When henmilite Ca$_{2}$Cu[B(OH)$_{4}$]$_{2}$(OH)$_{4}$ (No. 2) is calculated with r²SCAN, the net magnetic moment μ is 0.03 μB/atom. We ran r²SCAN on the titanium vanadium phosphide TiV<sub>2</sub>P (Cmcm, No. 63) and found that its interband ε<sub>2</sub> at 3 eV is 20 and its interband ε<sub>2</sub> at 5 eV is 7.0.